Simulation summary

PBE run on orthorhombic TiNiSi(100) slab, 12.3 Å film finished: E_surf = 2.66 J/m^2